{"formula": "Al3InO6", "sg": "R3, rhombohedral", "case": "neutral Al interstitial (Al_i), 40-atom simulation cell, with respect to the elemental phases", "xc": "vdW-DF-cx", "remark": "doubtful: it includes the strain energy of another functional's geometry", "defect formation enthalpy ΔH_f [eV]": 5.0}